DFT results

Calculations on a surface Hf atom (bonded to 3 O and 4 F, and to N of the adsorbate; 2.0 Å below the adsorbate-free surface's top heavy atom) beside intact adsorbed HNMe2 on F-terminated m-HfO$_{2}$($\bar{1}$11) (18.3 F nm⁻²) (at a coverage of 0.76/nm²) with r2SCAN+rVV10 (remark: the surface is metastable, as it has a lower form; a bond of the surface opens) yield a minimum Hf–O bond length of 1.95 angstrom, a maximum bond distance r$_{max}$(Hf–O) of 2.30 angstrom, a minimum Hf–F bond length of 2.05 angstrom, a maximum bond distance r$_{max}$(Hf–F) of 2.37 angstrom and a distance from surface Hf to the bonded N atom of the adsorbate of 2.47 angstrom.